DFT results

[PBE] NiCuAl2 (Imm2, #44), (100) face, 4.1 Å thin film: work function = 4.59 eV
[PBEsol] HgSnN2 (P3m1, #156), (11-20) face, 3.5 Å thin film (remark: doubtful): work function = 4.98 eV
[PBEsol] NiAl3 (R-3m), (11-20) surface, 5.7 Å film: work function = 4.33 eV
[PBEsol] Fe, (111) film, about 7 Å thick, with Co for the outermost Fe: work function = 4.50 eV